{"formula": "Si11As4", "sg": "No. 12", "xc": "r2SCAN", "bulk modulus B [GPa]": 60}
{"formula": "BaRu4P12", "sg": "Im-3", "xc": "r2SCAN", "bulk modulus B [GPa]": 164}